Si0.5Ge0.5(100), with OH on each dimer's Si and H on its Ge, on alternate sides of the row versus amorphous Si3N4 with 4.3 NH2 and 4.3 NH per nm², initial uptake of MoF6 with no inhibitor, precursor at 10 Pa / transition-state theory on r2SCAN+rVV10 (no better than guessing on published processes) (remark: this method missed its lab check on sticking probabilities; first steps on ideal surfaces, not a film's selectivity; one patch of a glass that a learned potential made; the slab has a lower form; this approach missed its lab check on selectivity) / log10(r(hydroxylated SiGe)/r(Si3N4)) at 250 °C: -0.2 / log10(r(hydroxylated SiGe)/r(Si3N4)) at 400 °C: 0.0 / log10(r(hydroxylated SiGe)/r(Si3N4)) at 550 °C: 0.0